Simulation summary

DFT (r2SCAN) gives one F atom replacing one O atom in a-InGaZnO4 (at an O site originally bonded to Zn at 1.92 Å, Zn at 1.95 Å, In at 2.09 Å, Zn at 2.22 Å) (remark: a learned potential made the glass; not checked against measurements; one site in one model) an energy change on filling the oxygen vacancy from ½F2 (charge 0 before and +1 after, Fermi level at the conduction band edge, negative if favourable) of -4.79 eV and an energy change on filling the oxygen vacancy from ½F2 (charge +2 before and +1 after, Fermi level at the conduction band edge, negative if favourable) of -4.69 eV.